First-principles data

Compound	Symmetry	Case	Theory	Remark	Result
CrZn₂O₄	C2/c	-	BLYP	-	calculated band gap 0.68 eV
Fe₆CN₂	P-31m	-	OFR2	-	density of states within about 0.2 eV of the Fermi level 0.854 states/eV per atom; spin polarisation near the Fermi level -52.05 %; largest spin moment on one atom 1.610 μB
Pt₅Co₂Fe	Imma	-	EAM (force field)	-	transverse speed of sound in a polycrystal 2.013 km/s; elastic Debye temperature 284.4 K
aluminum nitride	R3m	-	mBJ	-	hole mass (harmonic mean over directions) 0.828 m_e
AlCu₅Ni₆	Immm	+1% uniaxial strain along [010]	EV93	-	density of states within about 0.4 eV of the Fermi level 1.106 states/eV per atom
CH₇N₇O₄	Pc	-	r²SCAN+D3(BJ)	doubtful	hole mass (harmonic mean over directions) 4.684 m_e
AlPt₂Mg	P4/mmm	-	DFT-r2SCAN	-	lattice constant a 2.907 Å; lattice constant c 7.075 Å; density 12.26 g/cm³; mean distance to the nearest neighbour 2.659 Å
Ti₂CaBaO₆	Amm2	+3% biaxial strain in the (010) plane	rigid-ion Morse (force field)	doubtful	energy relative to the unstrained cell 22.33 meV/atom; mean in-plane stress, positive in tension 9.388 GPa
Sn2ZnCdTe4	P3m1	-1% biaxial strain in the (0001) plane	sX-LDA	-	calculated band gap 0.23 eV
MoW₂NbS₈	P3m1	+2.4% uniaxial strain along [1-100], other dimensions held	N12	-	density of states within about 0.4 eV of the Fermi level 0.203 states/eV per atom
NiPt₂CoFe₂	P4mm	-	DFT-r2SCAN	-	volume 12.9 Å³/atom
C4H12Br4CuN2	C2/c	at 3 GPa	r²SCAN+D4	-	magnetic moment 0.04 μB/atom